[Ti(C5H7O2)2(H2O)2]²⁺(aq), octahedral, singlet, ligand bound by 4 carbonyl O; ligand, in any protonation state: acetylacetonate; B3LYP-D4/C-PCM with no outer waters; shortest bond length from Ti to the ligand's carbonyl O 1.861 Å; longest bond length from Ti to the ligand's carbonyl O 1.955 Å; shortest Ti–OH2 bond length 2.071 Å; length of the longest titanium–water bond 2.091 Å